Sr₃CTe (Pm-3m) / r²SCAN+rVV10 / mean atomic volume: 30.4 Å3/atom
rubidium orthovanadate (Rb₃VO₄) (P2₁) / r2SCAN meta-GGA / calculated band gap E_g: 4.42 eV
GaCsO₂ (I-42d) / DFT (PBEsol) / mean atomic volume: 17.4 Å3/atom
TiSr₂GeN₄ (P4mm) / HSE06 hybrid DFT / calculated band gap E_g: 1.21 eV
BiAgOI₂ (P2₁/m) / DFT (PBEsol) / mass per unit volume: 7.55 g/cm3
Pt₅LuP (P4/mmm) / r2SCAN meta-GGA / mass per unit volume: 17.48 g/cm3 / energy above the convex hull of competing phases: -63 meV/atom / energy of cohesion: 6.07 eV atom⁻¹ / total DOS at the Fermi energy: 0.19 per eV per atom
rubidium hexafluororuthenate(V) (RbRuF₆) (R-3) / r²SCAN+rVV10 / mass per unit volume: 4.19 g/cm3 / energy of cohesion: 4.02 eV atom⁻¹
ordered Na₀.₅Li₂.₅BN₂ (P2/c) / r2SCAN meta-GGA / mass per unit volume: 1.92 g/cm3 / energy above the convex hull of competing phases: 14 meV/atom / energy of cohesion: 4.28 eV atom⁻¹